HfZrSn4S12 (hafnium zirconium tin sulfide), 2D sheet, +1% uniaxial strain along a shortest lattice vector by LAK => electron affinity 5.52 eV
HfZrSe4, sheet by HSE06@PBE => electron affinity 4.66 eV
HfPtSe2Te2, sheet, +1.5% biaxial strain in its plane by DFT (PBEsol) (remark: doubtful) => electron affinity 4.65 eV
WMoS4 (tungsten molybdenum sulfide), 2D sheet, +1.5% uniaxial strain along a shortest lattice vector, other dimensions held by DFT (PBEsol) => electron affinity 4.16 eV
SnGe5O3Se3, 2D sheet by HSEsol (remark: doubtful) => electron affinity 3.49 eV
gallium telluride (GaTe), 2D sheet, on the lattice of GaSe by hybrid DFT (HSE06) => electron affinity 3.40 eV
LiSbSeTe, 2D sheet by revPBE+D3(BJ) => electron affinity 3.79 eV
gallium(III) sulfide (Ga2S3), 2D sheet by HSE06@PBE => electron affinity 5.85 eV
BiSb3S6, 2D sheet, +0.8% biaxial strain in its plane by hybrid DFT (HSE06) => electron affinity 4.96 eV
Pb2SSe, 2D sheet, +2% uniaxial strain along a shortest lattice vector by DFT (PBEsol) (remark: doubtful) => electron affinity 3.32 eV
indium(I) iodide (InI), 2D sheet, -0.5% uniaxial strain in its plane, at right angles to a shortest lattice vector by DFT (LDA) => electron affinity 3.02 eV
SnGeBi4Te8, 2D sheet, +1.2% biaxial strain in its plane by DFT (PBE) => electron affinity 4.46 eV
Sn3SSe3Te2, 2D sheet by r²SCAN+rVV10 (remark: doubtful) => electron affinity 5.56 eV
germanium monosulfide (GeS), 2D sheet by DFT (PBE) => electron affinity 3.29 eV
WMoO6, sheet, +0.75% biaxial strain in its plane by HSE03 (remark: doubtful) => electron affinity 6.94 eV
BiSbSe3, 2D sheet, +4% biaxial strain in its plane by PBE+D3(BJ) (remark: doubtful) => electron affinity 5.45 eV
CdSn5O6 (cadmium tin oxide), 2D sheet by DFT (PBEsol) (remark: doubtful) => electron affinity 3.65 eV
molybdenum disulphide (MoS2), 2D sheet, on the lattice of MoSe2 by DFT (LDA) => electron affinity 4.84 eV
TlGaSSe, 2D sheet by r²SCAN+D3(BJ) (remark: doubtful) => electron affinity 5.34 eV
W2Mo2Se3STe4, 2D sheet, +0.5% biaxial strain in its plane by HSE06@PBE (remark: doubtful) => electron affinity 3.96 eV
Ge3Si3P4As2, sheet, +4% biaxial strain in its plane by DFT (PBEsol) (remark: doubtful) => electron affinity 4.22 eV
Zr2Se3S, sheet by DFT (LDA) => electron affinity 5.47 eV
MgCdCl4 (magnesium cadmium chloride), 2D sheet by revPBE+D3(BJ) => electron affinity 3.31 eV
MnBi2Te4 (manganese bismuth telluride), 2D sheet, -0.8% biaxial strain in its plane by PBE+U => electron affinity 3.87 eV
calcium bromide (CaBr2), 2D sheet by RPBE => electron affinity 2.39 eV
indium(I) chloride (InCl), 2D sheet by DFT (PBE) => electron affinity 2.46 eV
InSbTe3, 2D sheet, -1.5% biaxial strain in its plane by DFT (PBEsol) (remark: doubtful) => electron affinity 4.51 eV
WSSe, 2D sheet, +1% biaxial strain in its plane by DFT (PBE) (remark: doubtful) => electron affinity 4.28 eV
MgGe2O3, 2D sheet by PBE+D3(BJ) => electron affinity 2.13 eV
Sc2In2SeTe5, 2D sheet by DFT (PBEsol) (remark: doubtful) => electron affinity 5.25 eV
BiSbTe3, sheet by DFT (r2SCAN) => electron affinity 4.33 eV
Ga2TeSe, sheet, +1.5% uniaxial strain along a shortest lattice vector by DFT (PBEsol) (remark: doubtful) => electron affinity 4.52 eV